{"compound": "wurtzite AlN", "space_group": "P63mc", "system": "Be on Al's site next to Zr on Al's site, charge +1, spin 1/2, about C1 symmetry, nucleus: Al with 4 N at 1.87 to 1.90 Å, 1.89 Å from the atom with the most spin, the higher in isotropic coupling's size of 2 such", "method": "PBEsol on HSE06 geometries", "quadrupole coupling eQVzz/h of ²⁷Al [MHz]": 4.53, "net spin on the atom (in its Voronoi cell) [electrons]": 0.000}